## Co3Ag4Cu5 (P3m1), cadmium atom occupying a copper lattice site (site 2 of 5), 20% Cd-doped
r2SCAN results
remark: doubtful
total spin magnetic moment of the cell: 5.576 μ_B

## Y6RuI10 (P-1), neutral vacancy on the yttrium sublattice (site 2 of 3), supercell size: 34 atoms
GW (G0W0@r2SCAN) results
computed electronic gap between occupied and empty levels: 0.879 eV

## LiSbS2 (R-3)
optB86b-vdW results
computed maximum bandgap in the neighbourhood of the Fermi energy: 1.290 eV
computed electronic gap between occupied and empty levels: 1.290 eV

## (110) RbUAuSe3 surface (Cmcm), 4.0-Å-thick slab
PBEsol results
surface formation energy: 0.6 J/m^2

## Sn2Ge3SeTe4 (Imm2), (100) surface, 8.4 Å film
PBEsol results
VBM depth below vacuum: 4.4 eV

## MgLaAu4Zn2 (R-3m)
PBEsol results
remark: without LO-TO splitting
top zone-centre optical mode: 291 1/cm

## Ga7P3As4 (R3m)
PBEsol results
ΔH_f: -0.3 eV per atom

## (110) TaOsSb surface (F-43m), 8.7-Å-thick slab
r2SCAN+SOC results
remark: doubtful
work function: 4.3 eV

## Cu4SnSiS6 (Cm)
r2SCAN results
density: 4.390 g cm⁻³
average nearest-neighbour interatomic distance: 2.228 angstrom
a-axis length: 6.494 angstrom
length of lattice vector b: 11.22 angstrom
c: 6.495 angstrom
β angle of the conventional unit cell: 108.5 degrees

## TmPtSb (F-43m), Zr substituting for Tm, 1 in 8
MACE-MPA-0 (machine-learned potential) results
ΔE_sub: 0.7 eV

## (10-10) MoCo2 surface (P63/mmc), 12.0-Å-thick slab
HSE06 results
remark: doubtful: it includes the strain energy of another functional's geometry
surface formation energy: -1.5 J/m^2

## stannite Cu2ZnGeS4, molybdenum atom occupying a copper lattice site, 1 of 10 replaced
HSE06 results
remark: doubtful: it includes the strain energy of another functional's geometry
ΔE_sub: 3.3 eV

## (110) Pd4NiAl5 surface (P4/mmm), 4.2-Å-thick slab
HSE06 results
computed band-gap energy: 0.0 eV

## Co8Sn (I4/mmm), (101) surface, 9.7 Å film
r2SCAN results
net spin moment: 1.6 Bohr magnetons per atom

## (110) BaCd surface (Pm-3m), 5.9-Å-thick slab
r2SCAN results
average DOS within approximately ±0.2 eV of the Fermi level: 1.116 states/eV per atom

## BaMgAsF (P4/nmm), (100) surface, 8.7 Å film
N12-SX results
computed E_g (direct): 2.029 eV